crystal	space group	case	method	result
NiTl4	Im-3m	P = 2 GPa	MACE-MPA-0 (machine-learned potential)	bulk modulus 46 GPa
CdNiCl4	C2/m	-1.2% uniaxial strain along [010]	rVV10	lattice constant a 11.61 Å; lattice constant b 3.626 Å; lattice constant c 6.513 Å; density 3.864 g/cm³; mean distance to the nearest neighbour 2.480 Å; shortest distance from Cl to its first shell of neighbours 2.444 Å
NaN3	C2/m	at 3 GPa	GLLB-SC	calculated band gap 6.63 eV
MnTa2V	P2/m	(001)-plane biaxial strain: +2%, cell clamped out of plane	revPBE	density of states within about 0.2 eV of the Fermi level 1.037 states/eV per atom; mean Fermi velocity 3.543 10⁵ m/s
Eu2CoB10	Pbam	-	PBE+U	largest spin moment on one atom 6.610 μB
B2CoNi	P21/m	-	PW91	calculated band gap 0.00 eV
C2GeSi9	Pm	+2% uniaxial deformation along [100]	DFT-LDA	density of states within about 0.4 eV of the Fermi level 0.110 states/eV per atom
BaHf2O6Sr	P4/mmm	(110)-plane biaxial strain: +1.6%, cell clamped out of plane	GGA-PBEsol	energy relative to the unstrained cell 7.835 meV/atom; mean in-plane stress, positive in tension 6.317 GPa